Calculated properties

cubic niobium carbide in Fm$\bar{3}$m, No. 225, Re in an interstitial position (Re$_{\mathrm{i}}$) by RPBE on r²SCAN geometries (remark: not checked against measurements; the ideal crystal is unstable in this method) → Re defect formation energy (reference: elemental bulk Re) 8.92 eV
hexagonal tantalum nitride in P$\bar{6}$m2, No. 187, Cd dopant on a N site (Cd$_{\mathrm{N}}$) by optB86b-vdW on r²SCAN geometries (remark: not checked against measurements; a structure wasn't relaxed in its final electronic state; may not be converged with the cell's size) → Cd impurity formation energy, referenced to bulk Cd and N$_2$ 13.49 eV